DFT results

Q: What does PBEsol on HSE06 geometries give for Ga on Si's site next to interstitial Fe in diamond cubic Si [Fd-3m] (charge 0, spin 3/2, about C3v symmetry, nucleus: Si with 4 Si at 2.34 to 2.36 Å, 4.79 Å from the atom with the most spin, mean of 3 alike)?
A: The net spin on the atom (in its Voronoi cell) is 0.011 electrons.